DFT results

r²SCAN+D3(BJ) gives a Zr-for-Ta substitution (14-fold site) in tetragonal Ta2Se (space group P4/nmm, No. 129) (substitution level 1/16) a substitutional energy of 0.10 eV.

PET-OMat-S (machine-learned potential) gives a Ta-for-Ti substitution in D019 InTi3 (space group P63/mmc, No. 194) (substitution level 1/18) a substitutional energy of 0.35 eV.

DFT-HSE06 predicts that the (001) surface of triclinic KGeTe3 (space group P-1, No. 2) (13.0 Å thick) has a γ_surf of 0.21 J m-2.

LAK predicts that a Ta-for-Mg substitution in cubic magnesium peroxide (substitution level 1/8) (remark: doubtful: it includes the strain energy of another functional's geometry) has a substitutional energy of -1.75 eV.

PET-OMat-S (machine-learned potential) gives a neutral Pd monovacancy (next to 4 Nb and 8 Pd) in tetragonal ZnPd6Nb (space group P4/mmm, No. 123) (32-atom supercell, referenced to the pure elements) a formation energy of 1.85 eV.

SevenNet-0 (machine-learned potential) predicts that rhombohedral AgPd2RhSc4 (space group R-3m, No. 166) has a mean atomic volume of 18.4 Å^3/atom.

DFT-PBEsol gives tetragonal Cu4Pt5Mo (space group P4/mmm, No. 123) a K0 of 236 GPa.

DFT (LDA) predicts that the (110) surface of tetragonal MoV2 (space group I4/mmm, No. 139) (12.8 Å thick) has a near-Fermi-level density of states (DOS, window half-width ≈ 0.2 eV) of 1.183 states/eV per atom.

DFT (LDA) gives the (11-20) surface of hexagonal Au3Pt (space group P-6m2, No. 187) (8.4 Å thick) (remark: doubtful) a near-Fermi-level density of states (DOS, window half-width ≈ 0.2 eV) of 0.429 states/eV per atom.

EAM (force field) gives tetragonal Ni2Co5Fe7 (space group P4/mmm, No. 123) a C44 of 121.2 GPa and a VRH Poisson's ratio of 0.340.

DFT-r2SCAN gives Ti substituting for Sc (next to 4 Pt and 4 Rh) in Sc3Rh2Pt (space group P4/mmm) (16.7% Ti) (remark: doubtful: the k-mesh, or the interpolation on it, may be too coarse) a lattice parameter a of 3.250 Å and a c-axis length of 9.454 Å.

DFT-PBEsol gives monoclinic Zn4PdPt (space group C2/m, No. 12) an E_form of -0.42 eV atom⁻¹.

DFT-PBEsol predicts that the (110) surface of MoNiP (space group Pnma) (9.2 Å film) has a work function of 4.56 eV.

DFT-HSE06 predicts that triclinic VNb8Be6 (space group P1, No. 1) (close dopant pair) has a near-Fermi-level density of states (DOS, window half-width ≈ 0.4 eV) of 0.767 states/eV per atom.

DFT-PBEsol gives tetragonal Pt5Ca2P2 (space group P4/mmm, No. 123) a near-Fermi-level density of states (DOS, window half-width ≈ 0.4 eV) of 0.318 states/eV per atom.

DFT-r2SCAN gives orthorhombic Co5WTi6 (space group Immm, No. 71) a net spin moment of 0.26 μ_B/atom.

DFT-HSE06 predicts that a neutral Sn-on-Sr antisite in orthorhombic SnSrSeTe (space group Pmm2, No. 25) (32-atom supercell) has a theoretical largest Eg near the Fermi energy of 0.852 eV and a theoretical HOMO-LUMO gap of 0.852 eV.

DFT-r2SCAN predicts that an Al-for-Si substitution in tetragonal Nb2TiSi2 (space group P4/mbm, No. 127) (substitution level 1/12) has a lattice parameter a of 6.691 Å, a c-axis length of 3.492 Å, an avg. dopant–NN distance (9 neighbors) of 2.646 Å and a ΔV_atom/V_atom of 0.668 %.

HISS predicts that trigonal CrMgRbBr6 (space group P312, No. 149) has a theoretical bandgap energy of 3.77 eV.

DFT-HSE06 gives the (100) surface of monoclinic RuPS (space group P21/c, No. 14) (5.3 Å thick) a theoretical min. direct gap of 0.509 eV.

MS1 predicts that monoclinic ordered TiTaGe1.5Si2.5 (space group C2, No. 5) has a near-Fermi-level density of states (DOS, window half-width ≈ 0.4 eV) of 0.304 states/eV per atom.

DFT (LDA) gives rhombohedral Y8GeAs4S3 (space group R-3m, No. 166) a near-Fermi-level density of states (DOS, window half-width ≈ 0.4 eV) of 0.243 states/eV per atom.

PET-MAD-S 1.6 (machine-learned potential) gives a neutral Ag vacancy in Sr3Ag2Ga7 (space group C2/m) (36-atom cell, from the pure elements) a formation energy of 0.47 eV.

DFT-HSE06 gives NbPtAg4 (space group P2/m) a theoretical bandgap energy of 0.00 eV.